DFT results

We ran PBEsol + Landauer transport on the Al-terminated θ-CuAl2(110)/B/Al2-terminated θ-CuAl2(110) junction with 8.2 B atoms/nm² (stacking from bottom to top, close-packed rows parallel) (remark: the same calculation in r2SCAN missed its lab check on sharp joins of pure metals; an idealized interface; may not be converged; a lower structure may exist) and found that its resistance-area product is 0.662 fΩ m², its mean electron reflection probability is 37.9 % and its Landauer–Büttiker conductance per unit area is 0.5729 ×10¹⁵ S/m².